Simulation summary

amorphous oxide of Ga and Zn in the atomic ratio 2:1, O atom (bonded to 3 Ga; 3.16 Å from the defect) at an O vacancy holding one H (charge +1; as H on metal; the missing O was bonded to 2 Ga and 2 Zn; nearest metals Ga at 1.7 Å, Ga at 2.2 Å, Zn at 2.5 Å, Zn at 2.5 Å and Zn at 2.9 Å); LAK on r2SCAN geometries (remark: such values missed their lab check; a learned potential made the glass); ¹⁷O quadrupole coupling constant (C_Q) 5.35 MHz
amorphous LaAlO3 with one added Co atom, q = 0, average of the lowest-energy sites of the cells; PBEsol on r2SCAN geometries (remark: not checked against measurements; a learned potential made the glass); E_sol (ref. bulk Co) 2.44 eV; solution energy relative to a free Co atom -3.38 eV
rhombohedral perovskite lanthanum aluminate, Sr–Sr defect pair (SrLa–SrLa), in the q = 0 charge state; r²SCAN; net Bader charge of one oxygen atom located 1.8 Å from the centre of the defect -1.59 e; net Bader charge of one oxygen atom located 1.9 Å from the centre of the defect -0.89 e; net Bader charge of one oxygen atom located 2.0 Å from the centre of the defect -1.57 e; net Bader charge of one oxygen atom located 2.6 Å from the centre of the defect -0.83 e; net Bader charge of one aluminum atom located 2.8 Å from the centre of the defect 2.51 e; net Bader charge of one oxygen atom located 3.1 Å from the centre of the defect -1.57 e
α-cristobalite SiO2(101) with 4.9 single silanols per nm², O atom (in C3H9O4Si; bonded to H and O; donating an H bond to O) of the adsorbed product of the step O-SiHMe(OEt)* + O3 → O-SiMe(OEt)(OOOH)* (earlier: SiHMe(OEt)2 binds at O-H and loses OEt as EtOH), coverage 0.61 per nm²; HSE06 ΔSCF on r2SCAN+rVV10 geometries (remark: its lab check passed, but had no case like this; the product may have lower forms; less sure, as electrons probably drifted into a level that the hole pulls down); O 1s binding energy (referenced to the vacuum level of the adsorbate-free surface, calibrated to one measured line) 539.78 eV; O 1s relative binding energy (substrate line set to zero) 1.83 eV
H abstraction step Ir(N,N′-dimethylacetamidinate)(CO)2* → Ir(CH3NC(CH3)NCH2)(CO)2* + H* on iridium(111) at an B precoverage of 23.6 nm⁻², 1.61 nm² cell, Me-amd: N,N'-dimethylacetamidinate; rev-vdW-DF2 (remark: this method missed its lab check on clean surfaces' barriers; the surface itself rearranges; the layer rearranges into a higher form than its reference, and a lower one may exist; the search may have missed a lower arrangement of the layer; the barrier may be too low, as DFT didn't follow the whole path); forward activation barrier from the adsorbed reactant 0.88 eV; activation energy of the reverse reaction from the separately adsorbed products 3.24 eV; transition-state energy referenced to the vapor-phase reactant -2.35 eV
monoclinic (P21/c) Hf0.5Zr0.5O2 with Tm on 6.25% of the cation sites and compensating vacancies on 1.56% of the O sites, stress-free, one quasi-random Hf15Zr15Tm2O63 cell; PBEsol (remark: not checked against measurements); smallest pseudocubic lattice constant 5.142 Å; pseudocubic lattice parameter bpc, with apc ≤ bpc ≤ cpc 5.197 Å; largest pseudocubic lattice parameter 5.304 Å
HfZrO4 in Cmmm, interstitial Li; r²SCAN; minimum Li–O interatomic distance in charge state 0 1.87 Å
single adatom of Co on Ta(110) with one quarter of its top-layer sites taken by Sb; r2SCAN+rVV10 (remark: this method missed its lab check on metal adatoms; the adatom is metastable, as it's lower once it enters or rearranges the surface; the adatom is partly embedded, or the surface buckles under it; functionals disagree on its spin; the added element's arrangement is assumed); adatom adsorption energy, E_ads = E(slab+atom) − E(slab) − E(atom) -4.156 eV
a single Pt adatom on Cu(111) under 1.5% of biaxial compression; PBEsol (remark: the same calculation in r2SCAN+rVV10 missed its lab check on metal adatoms); adatom adsorption energy, E_ads = E(slab+atom) − E(slab) − E(atom) -4.900 eV
baddeleyite-type (P21/c) Hf0.5Zr0.5O2 with Sr substituting 3.12% of the cations, dopant-compensating vacancies on 1.56% of the O sites and additional uncompensated vacancies on 3.12% of the O sites, zero external stress, random alloy modelled by one Zr16Hf15SrO61 SQS; PBEsol (remark: not checked against measurements); mean static relative permittivity at constant strain 20.3; ε∞ (mean) 5.88; lowest eigenvalue of the clamped static dielectric tensor 16.7; intermediate principal value of the clamped static dielectric tensor 20.9; maximum principal value of the clamped static dielectric tensor (constant strain) 23.3
bare Mo(110), surface Mo atom (bonded to 10 Mo, and to S of the adsorbate; level with the adsorbate-free surface's top heavy atom) beside intact adsorbed COS, coverage 0.89 per nm²; PBEsol ΔSCF on r2SCAN+rVV10 geometries (remark: its lab check passed, but had no case like this; partly dissociated, with a bond stretched by over 18%; at best metastable, as a reacted form is lower); Mo 3d5/2 binding energy (referenced to the Fermi level, calibrated to one measured line) 227.62 eV; Mo 3d5/2 relative binding energy (substrate line set to zero) -0.27 eV
β-Si3N4 in P63/m, P on Si's site next to a vacancy of N, on the N site with 3 Si neighbours at a mean 1.74 Å, net spin 0 μB at charge 0 and 1 μB at charge -1; HISS (remark: one charge is never the lowest (negative U); such barriers missed their lab check, and real ones can be far lower); classical electron trapping barrier from configuration-coordinate potential energy curves, defect charge 0 before capture 0.11 eV; electron capture barrier from Marcus theory (initial charge state 0) 0.07 eV